orthorhombic ScTcB2 in Pnma, No. 62 by r²SCAN => current spin polarization P (majority minus minority) 0.0 %, smallest principal plasma frequency 0.83 eV, maximum directional plasma frequency ωp,max 1.38 eV, resistivity scaling figure of merit ρ0 × λ 107.6 10⁻¹⁶ Ω m², (ρλ)_min (best transport axis) 73.6 10⁻¹⁶ Ω m², highest ρλ among the transport axes 170.8 10⁻¹⁶ Ω m²
tetragonal Mn2FeH2 in I4/mmm, No. 139 by r²SCAN => current spin polarization P (majority minus minority) 0.0 %, smallest principal plasma frequency 1.45 eV, maximum directional plasma frequency ωp,max 2.98 eV, resistivity scaling figure of merit ρ0 × λ 17.1 10⁻¹⁶ Ω m², (ρλ)_min (best transport axis) 13.1 10⁻¹⁶ Ω m², highest ρλ among the transport axes 44.9 10⁻¹⁶ Ω m²
hexagonal LaIr3Si2 in P6/mmm, No. 191 by r²SCAN => current spin polarization P (majority minus minority) 0.0 %
tetragonal Rh2NbSn in I4/mmm, No. 139 by r²SCAN => current spin polarization P (majority minus minority) 25 %
monoclinic Ba6AuInN2 in Cm, No. 8 by r²SCAN => current spin polarization P (majority minus minority) 0.0 %
hexagonal RaMo3Se3 in P63/m, No. 176 by r2SCAN+rVV10 => current spin polarization P (majority minus minority) 0.0 %, √⟨v_F²⟩ 3.92 10⁵ m/s, smallest principal plasma frequency 0.64 eV, resistivity scaling figure of merit ρ0 × λ 38.7 10⁻¹⁶ Ω m², (ρλ)_min (best transport axis) 15.1 10⁻¹⁶ Ω m², highest ρλ among the transport axes 178.1 10⁻¹⁶ Ω m²
tetragonal Ac2BiPo in P4/mmm, No. 123 by r²SCAN => current spin polarization P (majority minus minority) 0.0 %
C15 HfV2 in Fd-3m by r²SCAN => current spin polarization P (majority minus minority) 0.0 %, smallest principal plasma frequency 3.36 eV, maximum directional plasma frequency ωp,max 3.36 eV, resistivity scaling figure of merit ρ0 × λ 10.4 10⁻¹⁶ Ω m², (ρλ)_min (best transport axis) 10.4 10⁻¹⁶ Ω m², highest ρλ among the transport axes 10.4 10⁻¹⁶ Ω m²
YRuB2 in Pnma by r2SCAN+rVV10 => current spin polarization P (majority minus minority) 0.0 %, √⟨v_F²⟩ 1.83 10⁵ m/s, smallest principal plasma frequency 2.07 eV, resistivity scaling figure of merit ρ0 × λ 21.6 10⁻¹⁶ Ω m², (ρλ)_min (best transport axis) 19.6 10⁻¹⁶ Ω m², highest ρλ among the transport axes 24.5 10⁻¹⁶ Ω m²
orthorhombic BaNiP2 in Cmcm, No. 63 by r²SCAN => current spin polarization P (majority minus minority) 0.0 %, smallest principal plasma frequency 0.25 eV, maximum directional plasma frequency ωp,max 0.45 eV, resistivity scaling figure of merit ρ0 × λ 817.5 10⁻¹⁶ Ω m², (ρλ)_min (best transport axis) 515.3 10⁻¹⁶ Ω m², √⟨v_F²⟩ 1.76 10⁵ m/s
hexagonal Ti3Se3S in P63/m, No. 176 by r²SCAN => current spin polarization P (majority minus minority) 0.0 %, smallest principal plasma frequency 1.52 eV, maximum directional plasma frequency ωp,max 1.82 eV, resistivity scaling figure of merit ρ0 × λ 50.9 10⁻¹⁶ Ω m², (ρλ)_min (best transport axis) 45.9 10⁻¹⁶ Ω m², highest ρλ among the transport axes 65.2 10⁻¹⁶ Ω m²
Ni3Ti-type TiPt3 by r²SCAN => current spin polarization P (majority minus minority) 0.0 %, smallest principal plasma frequency 1.37 eV, maximum directional plasma frequency ωp,max 1.84 eV, resistivity scaling figure of merit ρ0 × λ 72.1 10⁻¹⁶ Ω m², (ρλ)_min (best transport axis) 50.1 10⁻¹⁶ Ω m², highest ρλ among the transport axes 92.3 10⁻¹⁶ Ω m²
tetragonal Sc2Mo3Si3 in I4/m, No. 87 by r2SCAN+rVV10 => current spin polarization P (majority minus minority) 0.0 %, vF 2.47 10⁵ m/s, smallest principal plasma frequency 2.08 eV, resistivity scaling figure of merit ρ0 × λ 25.9 10⁻¹⁶ Ω m², (ρλ)_min (best transport axis) 20.7 10⁻¹⁶ Ω m², highest ρλ among the transport axes 29.5 10⁻¹⁶ Ω m²
Y3Ni4B4C3 in I4/mmm by r2SCAN+rVV10 => current spin polarization P (majority minus minority) 0.0 %, √⟨v_F²⟩ 3.84 10⁵ m/s, smallest principal plasma frequency 2.62 eV, resistivity scaling figure of merit ρ0 × λ 20.7 10⁻¹⁶ Ω m², (ρλ)_min (best transport axis) 18.1 10⁻¹⁶ Ω m², highest ρλ among the transport axes 29.0 10⁻¹⁶ Ω m²
TaNb2Te2 in I4/mmm by r2SCAN+rVV10 => current spin polarization P (majority minus minority) 0.0 %, √⟨v_F²⟩ 5.73 10⁵ m/s, smallest principal plasma frequency 1.66 eV, resistivity scaling figure of merit ρ0 × λ 17.6 10⁻¹⁶ Ω m², (ρλ)_min (best transport axis) 12.6 10⁻¹⁶ Ω m², highest ρλ among the transport axes 83.7 10⁻¹⁶ Ω m²
ThCr2Si2-type BaNi2As2 by r²SCAN => current spin polarization P (majority minus minority) 0.0 %, smallest principal plasma frequency 2.63 eV, maximum directional plasma frequency ωp,max 5.25 eV, resistivity scaling figure of merit ρ0 × λ 11.7 10⁻¹⁶ Ω m², (ρλ)_min (best transport axis) 8.9 10⁻¹⁶ Ω m², highest ρλ among the transport axes 31.3 10⁻¹⁶ Ω m²